First-principles data

When a sheet of TiS2 (P63mc) (1 layer) is calculated with rVV10, the VBM depth below vacuum is 5.95 eV.
We ran r²SCAN on a nanosheet of MnTeMoO$_6$ (P2$_1$2$_1$2, no. 18) (2L) (remark: not the ground state) and found that its VBM depth below vacuum is 6.38 eV.
We ran BEEF-vdW on the (110) Cs$_5$H$_4$Br surface (C2/m, no. 12) (13.0 Å thick film) and found that its VBM depth below vacuum is 3.28 eV.
We ran r2SCAN+D4 on the (101) surface of ZnAl2Se4 (I-42m) (14.6 Å film) and found that its VBM depth below vacuum is 6.28 eV.
When the (11-20) surface of RaCa2As2 (P-3m1) (4.9 Å film) is calculated with r²SCAN, the VBM depth below vacuum is 3.48 eV.
When the (001) facet of barium titanium oxide (BaTiO$_3$) (P2$_1$/m, no. 11) (6.3 Å thick film) is calculated with HISS, the VBM depth below vacuum is 6.73 eV.
We ran r²SCAN on the (100) surface of SrSbO2Cl (Cmcm) (8.5 Å film) and found that its VBM depth below vacuum is 6.05 eV.
When the (110) facet of cesium molybdenum oxide (CsMoO$_3$) (P2$_1$/m, no. 11) (8.0 Å thick film) is calculated with GGA-PBEsol, the VBM depth below vacuum is 3.31 eV.
When the (110) facet of vanadium chromium gallium selenide (V$_2$Cr$_2$GaSe$_8$) (Imm2, no. 44) (5.0 Å thick film) is calculated with r²SCAN, the VBM depth below vacuum is 5.40 eV.
We ran r²SCAN on the (11-20) surface of MgZn4S3Te2 (R3m) (6.0 Å film) and found that its VBM depth below vacuum is 5.94 eV.
When a nanosheet of zirconium tin selenide (Zr$_4$SnSe$_{10}$) (C2/m, no. 12) (2L) is calculated with HSE06+D3, the VBM depth below vacuum is 6.28 eV.
When the (100) VRb$_2$Cl$_3$F surface (Immm, no. 71) (4.2 Å thick film) is calculated with HSE (remark: not the ground state), the VBM depth below vacuum is 4.51 eV.